{"compound": "wurtzite GaN", "space_group": "P63mc", "system": "P on N's site next to interstitial Be, charge +2, atom: Be with 3 N at 1.70 Å and 6 Ga at 2.27 to 2.59 Å, part of the defect", "method": "PBEsol ΔSCF on r2SCAN geometries", "remark": "such values missed their lab check, which had only other elements", "Be 1s XPS chemical shift vs. Be on the Ga site (q = -1) [eV]": 2.85}